Pt3TeSe3S2 (Cm)
functional: TM
remark: doubtful: it includes the strain energy of another functional's geometry
E_mix (ref. Pt3TeS5 and Pt3TeSe5, both Cm): 6.708 meV per atom